When the reaction SiH3CH3* → SiH2CH3* + H* on Si-terminated tetragonal WSi2(112) precovered with 16.9 F per nm² (1.24 nm² cell) is calculated with harmonic transition-state theory on r2SCAN+rVV10//rev-vdW-DF2 (remark: the same calculation in rev-vdW-DF2 missed its lab check on clean surfaces' barriers; the layer has a lower arrangement that the search missed; the surface itself rearranges; counts from the reactant's rearranged layer; the top may be too high, as its layer is in a higher form than the reactant's; may include a further rebuilding of the surface), the log10 of the unblocked reaction probability per gas-surface encounter at 300 °C (no blocking by the layer) is -16.2.
We ran r2SCAN+rVV10 on monoclinic (P21/c) HfO2 with Y on 6.25% of the cation sites and H on 3.12% of the anion sites (stress-free, one quasi-random Hf30Y2O62H2 cell) and found that its mean Born effective charge on Y atoms is 3.83 e, its mean Born effective charge on Hf atoms is 5.10 e, its mean Born effective charge on O atoms is -2.56 e and its mean Born effective charge on H atoms is -0.89 e.
We ran binary-encounter-Bethe (BEB) theory on G0W0 levels//ωB97X-D3(BJ) on gaseous ReCl (name: rhenium monochloride) (remark: not checked against measurements; a ground state's spin is unsure) and found that its σ_ion (total, electron impact, 8 eV) is 0.154 Å², its σ_ion (total, electron impact, 10 eV) is 0.659 Å², its σ_ion (total, electron impact, 12 eV) is 1.61 Å², its σ_ion (total, electron impact, 15 eV) is 3.40 Å², its σ_ion (total, electron impact, 20 eV) is 5.91 Å² and its σ_ion (total, electron impact, 30 eV) is 8.69 Å².
When a Ge_Si-N_i pair in c-silicon (net spin 1 μB at charge 0 and 0 μB at charge -1, in a metastable form at charge -1) is calculated with DFT-HSE06, the mass-weighted displacement ΔQ between charge states 0 and -1 is 2.53 amu^½ Å and the largest shift in atomic position between the relaxed 0 and -1 charge states is 0.29 angstrom.